Computed values

PtCu5Ni (P1, triclinic) / r2SCAN meta-GGA / enthalpy of formation: -0.06 eV/atom
Cs2TiBr5I (I4mm, tetragonal) / HSE06 hybrid DFT / a: 7.908 Å / c lattice constant: 11.08 Å / crystallographic density D_x: 4.027 g/cm^3 / mean distance to the closest neighbouring atom: 2.855 Å / shortest nearest-neighbor distance: 2.497 Å
ScRuGa3 (Pm-3m), Cd substituting for Ga (14-fold site), 1 in 18 / r2SCAN meta-GGA / mean density of states in a window of roughly ±0.4 eV centred on E_F: 0.356 states/eV per atom
Cd2SnGeP4 (I-4), (100) surface, 14.5 Å film / DFT (PBEsol) / electron affinity (EA): 4.11 eV